| Formula | Case | Theory | Remark | +1/0 CTL referenced to the VBM of amorphous HfO2 [eV] | 0/-1 CTL referenced to the VBM of amorphous HfO2 [eV] |
|---|---|---|---|---|---|
| oxygen-vacancy–nitrogen complex near the amorphous HfO2/amorphous SiO2 interface (model no. 2) | 0.3 Å into the a-HfO2 from interface 1 | HISS | one site in one model; the same calculation in HSE06 missed its lab check | 2.77 | 3.20 |